Computed values

Q: What does LDA give for Sc-doped layered hexagonal AlN (16.7% of cation sites, layers held flat) (pinned to the wurtzite polymorph's (0001) surface mesh, biaxial in-plane strain of -3%, cation disorder from a single Al40Sc8N48 SQS) (remark: not checked against measurements)?
A: The energy referenced to the wurtzite film is 552.0 meV per formula unit.